AlB2-type ScB₂, Mo_{Sc}, 1 in every 18 substituted
functional: MS1
remark: doubtful: it includes the strain energy of another functional's geometry
substitution energy E_sub: 0.22 eV

Ba₄Na₄SeS₃F₄ (I4mm, #107)
functional: r²SCAN
CBM effective mass: 0.41 m_0